Computed values

Mg₃₆FeIr₁₇ (P4/mmm); r2SCAN; formation energy from the elements: -0.32 eV/atom
Hf₂NbIn (P4/mmm); r2SCAN+rVV10; rigidity modulus: 51 GPa; Young's modulus of elasticity: 133 GPa
Fe7InN2 (Fm-3m); r2SCAN; atomic volume: 11.4 Å3/atom
La₂CrO₆ (C2/c); r2SCAN; ρ: 5.51 g/cc; energy relative to the most stable decomposition products: -91 meV per atom; cohesion energy: 6.19 eV/atom
cyclooctasulfur oxide (S₈O) (Pca2₁); r2SCAN+rVV10; ρ: 2.17 g/cc; energy relative to the most stable decomposition products: 48 meV per atom; cohesion energy: 3.18 eV/atom [experimental value: density = 2.13 g/cm³]
CsNa₅Te₃ (Cmcm); r2SCAN+rVV10; elongation of the Wulff shape: 1.03; Wulff shape flatness: 1.281; percentage of total facet area from the dominant form in the equilibrium morphology: 33 %; weighted surface energy γ̄ (Wulff shape): 0.34 J m⁻²; ΔEf (5 nm particle): -1.029 eV/atom; degree of sphericity of the equilibrium crystal habit: 0.91
La₂Al₃Si (Pmm2); r2SCAN; net magnetization: 0.00 μB/atom
Li₄Ti₂V₃O₁₀ (P-1); r2SCAN+U; atomic volume: 9.5 Å3/atom